Simulation summary

Q: What does r2SCAN+rVV10 give for C2 O4 Pt1 (space group P21/c)?
A: The photon energy at which the absorption coefficient reaches 10 μm⁻¹ is 1.880 eV, the reflectance R at λ = 589 nm is 22.24 %, the 589 nm refractive index is 2.433, the extinction coefficient k at 589 nm is 0.855, the 193 nm refractive index is 2.085 and the extinction coefficient k at 193 nm is 0.882.